Calculated properties

Crystal & Space group & Case & Functional & Result \\
\hline
(112)-oriented La$_2$IrPd$_3$Ga$_4$ surface & P$\bar{4}$m2, #115 & top layer PdGa, then La$_2$IrPdGa$_2$ & r2SCAN meta-GGA & vertical relaxation of surface palladium (negative towards the centre of the slab) -0.44 Å; vertical relaxation of surface gallium (negative towards the centre of the slab) -0.05 Å \\
wolframite-type InTaO$_4$ & - & neutral missing indium atom ($\mathrm{V_{In}}$), In-rich & r2SCAN meta-GGA & defect formation energy (no ionic relaxation) 11.49 eV; change in total magnetization 1 μB \\
monoclinic HfO$_2$ & - & scandium-zirconium pair ($\mathrm{Sc_{Hf}}$–$\mathrm{Zr_{Hf}}$) & PBE0 & ε(0/+1) − E$_v$ 0.65 eV; ε(-1/0) − E$_v$ 0.92 eV \\
stannite Cu2CoSiS4 & - & (001) facet, terminated by a half-occupied layer of Cu over 2 S & r2SCAN meta-GGA & surface energy per unit area 0.5 J/m² \\